Calculated properties

When hexagonal Eu2 Pt7 [P63/mmc, #194] is calculated with DFT-r2SCAN, the sizes of spin moments (with spin-orbit coupling, Eu) is 6.64 μB and the net spin moment (with spin-orbit coupling) is 13.34 μB per formula unit.
When Hg2Se2Br [P-1] is calculated with r²SCAN+rVV10, the field gradient Vzz (Br) is 10.2 ×10²¹ V/m², the field gradient's asymmetry (Br) is 0.75, the quadrupole coupling size (Br) is 76.3 MHz and the highest NQR line (Br) is 41.6 MHz.
We ran r²SCAN+rVV10 on K2Pb2USe6 [C2/m] and found that its field gradient Vzz (K) is -0.90 ×10²¹ V/m², its field gradient's asymmetry (K) is 0.68, its quadrupole coupling size (K) is 1.31 MHz, its highest NQR line (K) is 0.704 MHz, its field gradient Vzz (Pb) is 4.97 ×10²¹ V/m² and its field gradient's asymmetry (Pb) is 0.93.
We ran r²SCAN+rVV10 on La5Si2Sb2 [Cmce] and found that its states at the Fermi level is 0.67 per eV per atom.